{"formula": "Rh(C2H4)2(acac) adsorbed on Rh(111) precovered with 5.1 C2H5 per nm²", "case": "1.57 nm² cell, acac: acetylacetonate", "xc": "rev-vdW-DF2", "remark": "this method missed its lab check on clean surfaces; it may split as it lands; it binds differently on the clean surface", "weakening of adsorption relative to the clean surface (positive if weaker) [eV]": 1.77}
{"formula": "MoOF4* on O-precovered Mo(110), 10.7 O nm⁻²", "case": "1.12 nm² cell", "xc": "RPBE//rev-vdW-DF2", "remark": "the same calculation in rev-vdW-DF2 missed its lab check on clean surfaces; the layer rearranges into a higher form than its reference, and a lower one may exist; an adsorbed state may be short-lived; it may split as it lands; the layer has a lower arrangement that the search missed", "weakening of adsorption relative to the clean surface (positive if weaker) [eV]": 2.16}